First-principles data

With vdW-DF-C09, we obtain for La2ZnIrO6(010) surface (P21/c, monoclinic) (5.7 Å film) a magnetic moment of 0.10 μ_B/atom. Calculations on MnRh2Si (I4/mmm, tetragonal) with DFT (PBEsol) yield a magnetic moment of 1.08 μ_B/atom. With PBEsol+SOC, we obtain for MnIr4(110) surface (I4/m, tetragonal) (8.5 Å film) (remark: not the ground state) a magnetic moment of 0.64 μ_B/atom. With HSE06 hybrid DFT, we obtain for Hf5Mn4Ga (P4/mmm, tetragonal) a magnetic moment of 0.69 μ_B/atom.